Al2Au2Pr (#129), (100)-oriented surface, 4.4-Å-thick slab / PBEsol / mean nearest-neighbour distance 2.615 Å / film thickness measured between the outermost atomic centers 2.902 Å / minimum atomic pair distance r$_{min}$ 2.502 Å
rhombohedral Mn$_2$ZrTiO$_6$ (R3, no. 146), neutral manganese-on-titanium antisite, simulation box of 40 atoms / PBEsol / total magnetic moment per cell 3 μB / highest spin magnetic moment among all atomic sites 3.945 μB
tetragonal Ga$_3$N$_2$As(100) (I$\bar{4}$m2, no. 119), 5.3 Å thick film / PBE / DOS within ~0.2 eV of E$_F$ 0.150 states/eV per atom
triclinic Zr$_2$Br$_3$Cl$_5$ (P1, no. 1) / LDA (remark: doubtful) / orientationally averaged effective hole mass (harmonic average) 2.113 m₀
CSi5 (P3m1), neutral Si vacancy (site 1 of 5), 24-atom cell, Si-rich / SCAN (remark: doubtful: it includes the strain energy of another functional's geometry) / E$_{form}$ 2.8 eV
cubic Co (cobalt metal) (Fm$\bar{3}$m, no. 225), (110) surface plane, 6.2 Å thick film / PBE / DOS within ~0.2 eV of E$_F$ 1.236 states/eV per atom / spin polarization near E$_F$ -75.19 % / highest spin magnetic moment among all atomic sites 1.836 μB
monoclinic HfZrCl$_8$ (P2, no. 3) / PBE+D3(BJ) / crystallographic density D$_x$ 3.352 g/cm3 / mean nearest-neighbour distance 2.386 Å / a 6.193 Å / b 7.395 Å / unit-cell edge length c 6.316 Å / conventional unit cell angle β 108.6 degrees
SiO2 (P6322), neutral O vacancy (site 2 of 2), 36-atom cell, Si-rich / PET-OMAD-S (machine-learned potential) / E$_{form}$ 1.1 eV